First-principles data

HfGaAuO<sub>3</sub> (P2<sub>1</sub>/c) / DFT (r2SCAN) / calculated density: 10.45 g cm⁻³ / decomposition energy (negative if stable): 63 meV/atom / E<sub>coh</sub>: 5.97 eV per atom / total density of states (TDOS) at E<sub>F</sub>: 0.03 per eV per atom
C14 Laves phase Fe<sub>2</sub>Nb(0001) slab / DFT (r2SCAN) / surface energy per unit area: 2.66 J m⁻²